DFT results

crystal & symmetry & system & theory & remark & result \\
\hline
coherent epitaxial film of Al$_{0.25}$Ga$_{0.75}$N on the (0001) surface of GaN & - & Al atom (bonded to 3 N at 1.87 to 1.90 Å; 1.9 Å from the defect's centre; 6.2 Å into the Al0.25Ga0.75N from the interface at the N face (000-1) of GaN) at an N vacancy (charge 0; spin moment 1 μB; 6.1 Å into the Al0.25Ga0.75N from the interface at the Ga face (0001) of GaN) in a stack & PBEsol ΔSCF on HSE06 geometries & atoms' shifts narrowly missed their lab check; one small model of the interface; the alloy is an ordered stand-in; includes a move of the unpaired electrons, which photoemission may not show; the frozen core made Al's shifts 12% off in test molecules & final-state (screening) part of the Al 2p shift (relative to the mean line inside the Al0.25Ga0.75N without the defect) -0.59 eV \\
reaction TiCpCl3* + SiCl3* → TiCpCl2* + SiCl4* on Si/Ti-terminated Ti5Si3(0001) & - & - & rev-vdW-DF2 & this method puts whole depositions too far uphill; the program warned about an electronic state; an adsorbate's ring lies on the surface, and has nearly left its metal & reaction energy (each species adsorbed separately) -0.17 eV \\
oxygen vacancy (V_O) in amorphous indium gallium zinc oxide with In:Ga:Zn = 3:2:1 & - & 174-atom sample no. 1 & HSE06 (relaxed in HSE06) + transition-state theory with r²SCAN prefactors & a learned potential made the glass; not checked against measurements & log10 of the defect's diffusivity in cm²/s (charge +2, at 100 °C) -20.1 \\
zinc-blende GaAs & F-43m & Co on Ga's site, charge -1, spin 3/2, about Td symmetry, nucleus: As with 4 Ga at 2.45 to 2.46 Å, 10.12 Å from the atom with the most spin, mean of 12 alike & PBEsol on HSE06 geometries & the isotropic part lacks core polarization; in a test radical the isotropic part was over 25% off the all-electron value & isotropic ⁷⁵As hyperfine coupling a 3.04 MHz; axial ⁷⁵As hyperfine coupling b (A∥ = a + 2b) 0.38 MHz \\
intermetallic AuSn & P6$_{3}$/mmc, hexagonal & brittle cleavage parallel to the (10$\bar{1}$0) crystallographic plane, NiAs-type structure, cut between atomic planes 1.26 Å apart, with Sn outermost on both sides, reconstructed in a cell of 4.36 × 11.21 Å & r²SCAN+rVV10 on r²SCAN geometries & not checked against measurements & relaxed work of separation (both faces together, for the lowest structure found in r2SCAN) 1.623 J/m² \\
m-HfO$_{2}$ & - & In$_\text{Hf}$-Y$_\text{Hf}$ complex, charge -1, spin 1/2, about C1 symmetry, nucleus: Y with 7 O at 2.17 to 2.34 Å, part of the defect, 4.3 Å from the atom with the most spin & HSE & this charge is never the stable one & net spin on the atom (in its Voronoi cell) 0.002 electrons; net p spin on the atom (in its PAW sphere) 0.002 electrons; net d spin on the atom (in its PAW sphere) 0.001 electrons \\
amorphous In-Ga-Zn oxide (In:Ga:Zn = 5:1:3) & - & In atom (with a share of the trapped electrons; neighbours O at 2.14, 2.21, 2.25, 2.35 and 2.48 Å; nearest metal In at 2.84 Å; 2.5 Å from the defect) at interstitial H (charge -1; as a hydroxyl; nearest metals In at 2.5 Å, In at 2.5 Å, Zn at 2.5 Å, In at 2.6 Å and In at 2.7 Å) & LAK ΔSCF on r²SCAN geometries & not checked against measurements; a learned potential made the glass; it may ionize in a larger cell; metals trap two of the electrons, and in HSE06 such forms are almost never as stable as charge +1; includes a lasting rearrangement of the glass; without the cell's charged background, about 0.2 eV higher per unit of positive charge & core-level In 3d binding-energy shift (relative to its element's mean in the defect-free film) -0.72 eV \\
borosilicate glass with four B to 15 Si (modelled as Si30B8O72) & - & reaction B-O + H2 → B-H + H-O of one molecule with one B-O bond, at one 1.37 Å bond picked for a low transition state, with the attacked B bonded to 3 O, and the leaving O to 1 B and 1 Si at an angle of 125° to the bond & transition-state theory on r²SCAN+rVV10 & not checked against measurements; the glass is a bond-switching model; the attacked bond doesn't fully break; no tunnelling or back reaction & log10 of the prefactor in s⁻¹ (including the zero-point term, 25 °C) 10.0; log10 of the rate constant in s⁻¹ (once the molecule is beside the bond, 400 °C) -4.2; log10 of the rate per bond in s⁻¹ (in equilibrium with the gas at 1 bar, 400 °C) -7.8; log10 of the prefactor in s⁻¹ (including the zero-point term, 400 °C) 10.1; log10 of the rate constant in s⁻¹ (once the molecule is beside the bond, 900 °C) 1.7; log10 of the rate per bond in s⁻¹ (in equilibrium with the gas at 1 bar, 900 °C) -1.7 \\